Simulation summary

1. monoclinic ZnGaInO4 (space group P2/m), Sn-for-In substitution adjacent to a N-for-O substitution, with its cations ordered, on the In site with 6 O neighbours at a mean 2.19 Å and the O site with 1 Ga + 3 In neighbours at a mean 2.15 Å, net spin 1 μB at charge +3 and 2 μB at charge +2, in a metastable form at charge +2: r²SCAN (remark: it has rearranged away from the named sites; one charge is never the lowest (negative U); the pair isn't bound at some charges) mass-weighted atomic displacement between the relaxed +3 and +2 charge states 7.31 amu^½ Å, maximum atomic displacement between charge states +3 and +2 0.62 angstrom
2. gas-phase dissociative ionization e⁻ + MnEt(CO)4 → MnEt(CO)3 + CO⁺ + 2 e⁻: B2GP-PLYP-D3(BJ)//ωB97X-D3(BJ) (remark: not checked against measurements) 0 K thermochemical limit for the reaction 15.81 eV
3. bare Mo(110), C atom (in C8H20N2Si; bonded to 2 H, N and C; C-N 1.49 Å, C-C 1.52 Å) of reacted SiH2(NEt2)2 (split into C8H21N2Si (on Mo) and H (on Mo)), coverage 0.65 per nm²: r²SCAN ΔSCF on r²SCAN+rVV10 geometries (remark: its lab check passed, but had no case like this; other products may be lower) C 1s binding energy (referenced to the Fermi level, calibrated to one measured line) 285.91 eV
4. non-crystalline In–Ga–Zn oxide with [In]:[Ga]:[Zn] = 3:2:1, H atom (of a hydroxyl; nearest O at 0.974 and 2.04 Å; its O has Ga at 2.04 Å (which has 5 O), Zn at 2.19 Å (5 O), In at 2.21 Å (7 O)) at interstitial H (charge +1; as a hydroxyl; nearest metals Zn at 2.3 Å, Ga at 2.4 Å, In at 2.6 Å, Ga at 3.0 Å and In at 3.0 Å): LAK on r²SCAN geometries (remark: such values missed their lab check, which had only other elements; a learned potential made the glass) ²H NMR quadrupolar coupling parameter C_Q 0.270 MHz, quadrupolar asymmetry 0.06
5. reaction HfH(cyclo[CCHCHCHCH])Cp(NH)Cl* → Hf(cyclo[CCHCHCHCH])Cp(NH)Cl* + H* on Hf/N-terminated HfN(100): harmonic transition-state theory on optB88-vdW//rev-vdW-DF2 (remark: the same calculation in rev-vdW-DF2 missed its lab check on barriers; the saddle has no imaginary mode on a rigid slab) base-10 logarithm of the forward reaction rate constant in s⁻¹ at 200 °C 2.6, base-10 logarithm of the forward reaction rate constant in s⁻¹ at 300 °C 4.3, base-10 logarithm of the forward reaction rate constant in s⁻¹ at 400 °C 5.5, lg(k_rev/s⁻¹) at 300 °C, site-normalised, unit coverages 9.7
6. Ge(110) with top-site H termination (one H per top Ge atom) and 6.6 Cl per nm² substituted for H, removal of one surface atom as GeCl(g), 1.36 nm² cell: r²SCAN+rVV10 (remark: not checked against measurements; an upper bound) lowest removal energy found among the sites, with any ligands supplied by the surface 4.20 eV
7. F/NH-terminated a-Si3N4 (4.3 F/nm², 4.3 NH/nm²), etch step H(g) → H (on the site's neighbour N), with the surface's Si-N parted (the first reaction of H• near the Si-N back bond of (*N)2SiF2; once the site has reacted with 1 HF), near the site: one N that starts bonded to Si at 1.72, Si at 1.74 and Si at 1.77 Å, 1.16 nm² cell: HSE06-D3(BJ)//r²SCAN+rVV10 (remark: its edge-sharing tetrahedra may be unusually reactive; one patch of a glass that a learned potential made; one site of one small amorphous model; the surface is metastable, as it has a lower form) calculated band gap of the thin slab with adsorbed products, including surface states 2.44 eV
8. the aqueous oxidation of the In-P bond of In(OH)2(H2O)-PH2 (a cluster model of InP) by H2O2, 4 further explicit waters, etchant at 1 mol/L, a second alternative to the lowest path found, multistep oxidation: LC-ωPBE-D3(BJ)/SMD//B3LYP-D4 (remark: this method missed its lab check; the metal has fewer neighbors than in many solids, so may react far more easily than its film; the metal may hold too few waters; ωB97M-V's barriers on metals are below measured ones) ΔG‡ at 25 °C (maximum rise in G from the reactants or any prior minimum) 164.7 kJ mol⁻¹
9. second intermediate in the aqueous cleavage of the Si-O bond of SiF3-OAl(OH)2(H2O) (a cluster model of a silicate of Al) by water (helped by H3PO4), 3 further explicit waters, etchant at 1 mol/L, associative path; at this point: adduct: B3LYP-D4/C-PCM Si–O distance to the leaving group 1.796 angstrom
10. Mo substituting for Ir at the Σ3 (112)[1-10] symmetric tilt grain boundary in IrAl with the CsCl structure, one solute atom per 0.88 nm²: r²SCAN (remark: not checked against measurements) Rice-Wang change in work of separation per solute atom, solute left in its as-cleaved position (negative if embrittling) 0.85 eV, work of separation with solute minus that without, per area (solute not moved to another surface site after cleavage) 0.16 J/m^2, ΔE_seg,surf vs substitutional site in bulk IrAl, as-cleaved solute position, negative if bound 1.00 eV
11. cubic ScAl3 (space group Pm-3m), Ta randomly substituted for Sc, 12.0 per 100 lattice sites, or 48% of the Sc sites: LDA on PBEsol geometries density of states at the Fermi level 0.45 states/(eV atom)
12. α-AlF3(11-20), ligand transfer F* + AlCl(CH3)2 → CH3* + AlFCl(CH3), which hands CH3 to a top Al atom (originally bonded to 5 F), 1.39 nm² cell: r²SCAN+rVV10 (remark: this method missed its lab check on barriers; a higher saddle may lie on the way; a lower path may exist; a more strongly bound state lies off this path) E_a,overall (largest rise from any state to a later one, incl. desorption) 2.47 eV
13. hydroxylated bixbyite In2O3(111), with 3.4 bridging OH per nm², O atom (in C5HF6O2; bonded to C, and to In of the surface; accepting an H bond from O; one of 2 alike) of reacted hexafluoroacetylacetone (enol) (split into C5HF6O2 (on In) and H (on O)), coverage 0.56 per nm²: HSE06 ΔSCF on r²SCAN+rVV10 geometries (remark: its lab check passed, but had no case like this; other products may be lower) O 1s BE (vs. E_vac of the adsorbate-free surface, one-point calibration to experiment) 536.41 eV, O 1s binding energy shift relative to the substrate peak 2.59 eV
14. reaction Al(N(CH3)2)(Me-amd)* → Al(N(CH3)2)* + Me-amd* on Al-terminated Ni2Al3(10-11), Me-amd: N,N'-dimethylacetamidinate: harmonic transition-state theory on optB88-vdW//rev-vdW-DF2 (remark: the same calculation in rev-vdW-DF2 missed its lab check on barriers) base-10 logarithm of the forward reaction rate constant in s⁻¹ at 200 °C 4.9, base-10 logarithm of the forward reaction rate constant in s⁻¹ at 300 °C 6.5, base-10 logarithm of the forward reaction rate constant in s⁻¹ at 400 °C 7.6, lg(k_rev/s⁻¹) at 300 °C, site-normalised, unit coverages 5.5
15. H* on Al/Co-terminated CoAl(110) bearing 13.2 Al* per nm², 0.91 nm² cell: rev-vdW-DF2 (remark: the surface itself rearranges) adsorbate net charge from Bader charge analysis -0.79 e, Δφ on adsorption -0.02 eV, highest unscaled harmonic adsorbate frequency ω_max 1060 1/cm
16. perovskite BaZrO3 with 1 La for Ba and 1 N for O in 8 formula units, lowest arrangement found, stress-free, space group P1, pseudocubic axes a ≤ b ≤ c: LDA (remark: not checked against measurements; functionals disagree on whether it's polar; the cell is polar, so this may be a frozen ferroelectric's response; includes local shifts around the defects) polarization P from ionic displacements and formal charges 5.7 μC cm⁻²
17. amorphous indium gallium oxide with an atomic In:Ga ratio of 1:2, O atom (bonded to 1 In and 2 Ga at 1.82 to 2.18 Å), defect-free, quenched sample 4: LAK on r²SCAN geometries (remark: such values missed their lab check; a learned potential made the glass) ¹⁷O C_Q 4.82 MHz
18. zinc-blende GaP (space group F-43m), Be on Ga's site, in the growth that favours it most, with chemical potentials relative to the elements of -0.23 eV for Be and -0.56 eV for Ga: r²SCAN with HSE06 band edges (remark: not checked against measurements) E_f(q = -1, E_F = E_VBM) 0.95 eV, energy of defect formation with the Fermi level at the gap centre -0.18 eV
19. Re (space group P63/mmc), free-standing 0.48 nm diameter [10-10] nanowire, 6 atoms per repeat, 300 K, current along the wire: r²SCAN (remark: not checked against measurements; magnetic here, unlike the bulk, perhaps spuriously; functionals differ widely on its moments; another spin state competes; another spin state is nearly tied, and may conduct very differently) ballistic conductance 1.53 G₀, conductance per unit cross-section in the ballistic limit 0.641 ×10¹⁵ S/m², (G_bal/A)/(G_bal/A)_bulk 0.576, CRTA conductivity divided by the bulk value at identical τ 0.354, majority-spin ballistic conductance fraction G_maj/(G_maj + G_min) 35 %
20. amorphous SiO2 after drying, with 1.4 free OH/nm² and exposed, strained Si centers, Cl atom (in Cl5Ta; bonded to Ta; Cl-Ta 2.26 Å) of reacted TaCl5 (inserted into a surface Si-O bond), coverage 0.69 per nm²: HSE06 ΔSCF on r²SCAN+rVV10 geometries (remark: not checked against measurements; one small patch, and a learned potential made the glass; the surface is metastable, as it has a lower form; other products may be lower) ΔBE Cl 2p3/2 vs. gaseous TaCl5 reference averaged over 5 Cl atoms bonded to Ta -0.67 eV
21. gas-phase In(CH3)2F···Al(CH3)3 adduct formed prior to ligand exchange to In(CH3)3 and Al(CH3)2F, singlet: PW6B95-D3(BJ)//ωB97X-D3(BJ) (remark: not checked against measurements) H − H(separated reactants) at 298 K -37.0 kJ mol⁻¹
22. bilayer of BiTeCl (Te-Bi-Cl from the bottom) in AbC CbA stacking, sites lettered from the bottom, anions in capitals: optB86b-vdW (remark: not checked against measurements) ΔV (top vacuum − bottom vacuum) -2021.4 mV
23. the reaction CH3CH2OH* → CH3CH2O* + H* on Ir(111) precovered with 1.9 (MeCp) per nm², 1.61 nm² cell: harmonic transition-state theory on r²SCAN+rVV10//rev-vdW-DF2 (remark: the same calculation in rev-vdW-DF2 missed its lab check on clean surfaces' barriers; any barrier to entering the layer is left out) log10(reaction probability per collision from the gas) at 300 °C, site blocking by the layer ignored -1.9
24. scission of the In-O linkage in In(OH)2(H2O)-OZn(OH)(H2O)2, a cluster model for an oxide containing In, Ga, Zn or Sn such as IGZO or ITO, by HCl in water, 3 further explicit waters, etchant at 1 mol/L, its parts already together, an alternative to the lowest path found, a path on which the metal first binds the new group: LC-ωPBE-D3(BJ)/SMD//B3LYP-D4 (remark: this method missed its lab check; the metal has fewer neighbors than in many solids, so may react far more easily than its film; the metal may hold too few waters; ωB97M-V's barriers on metals are below measured ones; forms with a further bridge, which can be much lower, were left out) ΔG‡ at 25 °C (maximum rise in G from the reactants or any prior minimum) 32.6 kJ mol⁻¹